Computed values

| formula | symmetry | case | method | remark | isotropic hyperfine parameter a for ¹⁷O [MHz] | uniaxial hyperfine constant b of the oxygen-17 nucleus (A∥ = a + 2b) [MHz] |
|---|---|---|---|---|---|---|
| o-HfO2 | Pca21 | pair made of a substitutional Si impurity at the Hf site and a substitutional Ti impurity at the Hf site, charge -3, spin 3/2, about C1 symmetry, nucleus: O with 1 Si at 1.68 Å and 2 Hf at 2.17 to 2.22 Å, 3.65 Å from the atom with the most spin | r2SCAN on HSE06 geometries | a state with opposed spins is lower; the ground state is unsure; the electron may be partly the host's own; in a test radical the isotropic part was over 25% off the all-electron value | -23.6 | -3.37 |